Computed values

At the PBEsol on HSE06 geometries level, the carbon–nitrogen complex (C_{O}–N_{O}) in alpha-aluminium oxide (charge +2, spin 1/2, about C1 symmetry, nucleus: Al with 5 O at 1.86 to 2.00 Å and 1 N at 1.96 Å, 2.86 Å from the atom with the most spin) (remark: the sign means little, as η is near 1) shows a ²⁷Al quadrupolar coupling constant of -2.73 MHz.
According to DD-PBE0 on HSE06 geometries, the carbon–vacancy complex (C_{N}–V_{N}) in wurtzite aluminium nitride (charge -1, spin 1/2, about Cs symmetry, nucleus: Al with 2 N at 1.90 Å and 1 C at 1.92 Å, 3.15 Å from the atom with the most spin) has a ²⁷Al quadrupolar coupling constant of 12.5 MHz and a N↑ − N↓ in the atom's Voronoi cell of 0.141 electrons.